Computed values

crystal	space group	case	functional	remark	result
IrSn2	Fm-3m, #225	-	r2SCAN	-	DOS near EF (about ±0.2 eV) 0.402 states/eV per atom; ⟨vF⟩ 8.115 10⁵ m/s
MgPb3S4	R-3m, #166	(11-20) facet, 4.0 Å film	HSE06	-	specific surface energy 0.15 J m⁻²
Cd2Zn3S5	C2, #5	-	r2SCAN	-	theoretical max. energy gap near EF 2.102 eV; theoretical electronic gap between occupied and empty levels 2.102 eV
Ba3SrFe2O9	P-3m1, #164	v_Fe^{0} center, 45-atom cell	r2SCAN	not the ground state; doubtful	theoretical electronic gap between occupied and empty levels 0.000 eV
Zr5AgIn4	P4/mmm	(101) surface, 9.2 Å film	r2SCAN	-	mean nearest-neighbor separation 2.995 Å; vertical distance between the film's topmost and bottommost nuclei 8.350 Å; min. internuclear distance 2.839 Å
TlFeBr4	Pnna, #52	(001) facet, 10.1 Å film	PBEsol	not the ground state	net spin moment 0.83 Bohr magnetons per atom
TaVSi2As2	P4mm	neutral Si vacancy, 24-atom cell	r2SCAN	-	DOS near EF (about ±0.4 eV) 0.362 states/eV per atom
FeCo2PdNi4	P-4m2	neutral Pd vacancy, 32-atom cell, from the pure elements	r2SCAN	-	formation energy 2.05 eV